When MnP-type MoAs [Pnma, #62] (under uniaxial strain of +0.75% in the [010] direction) is calculated with HSEsol, the calculated band gap is 0.00 eV.

We ran TASK on SrMoO4 [I41/amd, #141] and found that its calculated band gap is 5.02 eV.

When W2Mo2S5Te3 [P3m1, #156] is calculated with DFT (LDA) (remark: doubtful: the gap is so narrow that the bands may be crossed or inverted), the calculated band gap is 0.03 eV.

When Cs2N3Cl [P4/mbm, #127] is calculated with rSCAN, the calculated band gap is 4.40 eV.